DFT results

1. 4H-SiC, carbon-chlorine pair (C_Si–Cl_C), 4H polytype, charge +2, spin 1/2, on the hexagonal site of Si and the quasi-cubic site of C, about Cs symmetry, nucleus: Si with 4 C at 1.88 to 1.94 Å, 3.06 Å from the atom with the most spin, mean of 2 alike: HSE06 hybrid DFT (remark: the isotropic part lacks core polarization) isotropic ²⁹Si hyperfine parameter A_iso -30.3 MHz, anisotropic ²⁹Si hyperfine constant b (A∥ = a + 2b) -1.84 MHz